With ωB97X-D3(BJ), we obtain for gaseous Zr(OMe)4(NCMe) (name: (acetonitrile)tetramethoxozirconium) a shortest Zr-O distance (center to ligand) of 1.933 Å, a longest Zr-O distance (center to ligand) of 1.955 Å, a Zr-N distance of 2.530 Å, a smallest N-Zr-O angle of 78 degrees, a largest N-Zr-O angle of 180 degrees and a smallest O-Zr-O angle of 102 degrees.
Calculations on the reaction MoHCp2* → MoH(Cp)* + (Cp)* on Mo(321) with harmonic transition-state theory on RPBE//rev-vdW-DF2 (remark: an adsorbate's ring lies on the surface, and has nearly left its metal) yield a log10 of the forward rate constant in s⁻¹ (200 °C) of 11.1, a log10 of the forward rate constant in s⁻¹ (300 °C) of 11.4 and a log10 of the forward rate constant in s⁻¹ (400 °C) of 11.7.
Calculations on a surface Si atom (bonded to 3 N, and to N of the adsorbate; 0.4 Å above the adsorbate-free surface's top heavy atom) beside intact adsorbed SiMe3(NMe2) on pristine β-Si3N4(10-10) (surface coverage 0.76 nm⁻²) with r²SCAN+rVV10 (remark: a bond of the surface opens) yield a shortest bond length Si-N of 1.68 Å, a longest bond length Si-N of 1.70 Å and a bond length Si-N (to the adsorbate) of 1.87 Å.
With r²SCAN ΔSCF on r²SCAN+rVV10 geometries, we obtain for a Si atom (in C6H18Cl2GeSbSi2; bonded to 3 C and Sb; one of 2 alike) of the adsorbed product of the step O-GeCl3* + Sb(SiMe3)3 → O-GeCl2(Sb(SiMe3)2)* + SiMe3Cl (earlier: GeCl4 binds at O-H and loses Cl as HCl) on α-cristobalite SiO2(101) surface with 4.9 single silanol groups per nm² (surface coverage 0.61 nm⁻²) (remark: its lab check passed, but had no case like this; the product may have lower forms; less sure, as electrons probably drifted into a level that the hole pulls down) a core-level Si 2p3/2 binding energy (from the vacuum level of the adsorbate-free surface, calibrated to one measured line) of 105.66 eV, a core-level Si 2p3/2 binding-energy shift (relative to the substrate's own line) of -2.98 eV and a final-state (screening) part of the Si 2p3/2 shift (relative to the substrate's own line) of -1.12 eV.
With DFT (PBEsol), we obtain for an individual Ti atom on the (10-10) surface of Ru (remark: the same calculation in r2SCAN+rVV10 missed its lab check on barriers) a hopping diffusion barrier in the easiest direction of 0.100 eV and a hopping diffusion barrier in the second easiest direction of 0.960 eV.
With TASK on r²SCAN geometries, we obtain for Sn-doped InAlP2 (P-4m2, 1.4×10²¹ cm⁻³, 12.5% of In sites substituted) (ordered alloy, neutral dopants in a periodic supercell, undoped r2SCAN lattice parameters, without SOC) (remark: not checked against measurements; its carriers are neither clearly free nor bound) a magnetic moment per dopant of 0.70 μB, a magnetic moment on Sn of 0.12 μB and a magnetic moment on Sn's neighbors of 0.21 μB.
With HSE06 on r²SCAN geometries, we obtain for an H atom (neighbours In at 1.79 Å (which has 5 O), Ga at 2.02 Å (5 O), Zn at 2.04 Å (4 O); nearest O at 2.37 and 2.41 Å) at an O vacancy with one H 3.8 Å away (charge 0; as H on metal; the missing O was bonded to 1 In and 2 Ga; the metals nearest to the vacant site are In at 1.5 Å, Ga at 1.8 Å, Zn at 2.3 Å, Ga at 2.8 Å and Zn at 3.7 Å) in amorphous In-Ga-Zn oxide (In:Ga:Zn = 1:2:1) (remark: not checked against measurements; a learned potential made the glass; this form is never the stable one in HSE06) an isotropic ¹H hyperfine coupling of 18 MHz, a principal ¹H hyperfine value (smallest in size) of 17.0 MHz, a principal ¹H hyperfine value (middle in size) of 17.3 MHz and a principal ¹H hyperfine value (largest in size) of 19.6 MHz.
With r²SCAN+rVV10, we obtain for the reaction PH3(g) → PH2* + H* (dissociative adsorption; PH2 goes to the B atom and H to the Ge atom) at the two atoms of one dimer (bare Ge and bare B) on clean Ge(001)-2×1 (2.56 nm² cell) a P-B distance at the transition state (a bond that the reaction forms) of 1.91 Å, a H-Ge distance at the transition state (a bond that the reaction forms) of 1.86 Å, a P-H distance at the transition state (a bond that the reaction breaks) of 1.70 Å and a lower bound on the transition state's imaginary frequency of 873 cm-1.
Calculations on the etch step (*Ge)(*GeH)2Ge• + BCl3(g) → (*Ge)(*GeH)2GeCl + BCl2(g) (the dangling bond taking Cl from BCl3) on Ge(110) surface with each topmost Ge atom bonded to one H atom (computational cell spanning 1.36 nm² in the surface plane) with rev-vdW-DF2//r²SCAN+rVV10 (remark: r2SCAN+rVV10 missed its lab check on barriers; semilocal DFT tends to lower or remove radicals' barriers; the product is barely a minimum) yield a reverse barrier (from the adsorbed products) of -0.01 eV.
With r²SCAN-D4/SMD//B3LYP-D4, we obtain for the attack of the HO2⁻ anion on the Si-N bond of the silicon nitride model cluster Si(NH2)F2-N(SiH3)2 in aqueous solution, cleaving it with the O-O bond of the anion preserved (associative pathway, 3 additional explicit waters, etchant concentration 1 mol/L) (remark: this method missed its lab check) a Gibbs energy of the fifth transition state relative to the separated reactants (H transfer, 25 °C) of -28.2 kJ/mol, a Gibbs energy of the fifth intermediate relative to the separated reactants (adduct, 25 °C) of -26.5 kJ/mol, a Gibbs energy of the sixth transition state relative to the separated reactants (Si-N breaks, 25 °C) of -15.0 kJ/mol and a Gibbs energy of the product complex relative to the separated reactants (25 °C) of -78.9 kJ/mol.
Calculations on N in place of O at the head-to-tail 90° domain wall on (101) in tetragonal PbTiO3 (charge -1, defect at (0, 0.5, 0.5) of the non-polar parent's cell, one defect per 89 Å² of wall) with r²SCAN on r²SCAN+rVV10 geometries (remark: not checked against measurements; the periodic cell distorts the wall's potential step; uncorrected for its images' field, which can attract the wall; a lower bound) yield a highest overall climb for the wall to pass the defect (easier direction) of 0.167 eV and a highest overall climb for the wall to pass the defect (harder direction) of 0.247 eV.
With r²SCAN+rVV10, we obtain for N2 on amorphous HfO2 (6.7 F per nm²) (undissociated, 0.84 molecules/nm²) (remark: one small patch, and a learned potential made the glass; the surface is metastable, as it has a lower form) a deformation energy of the surface of 0.05 eV, a deformation energy of the adsorbate of 0.00 eV, an interaction energy of the deformed adsorbate and surface of -0.47 eV, a nonlocal dispersion term of the adsorption energy of -0.11 eV, a zero-point energy change on adsorption of 0.05 eV and a highest harmonic wavenumber of the adsorbate of 2452 cm-1.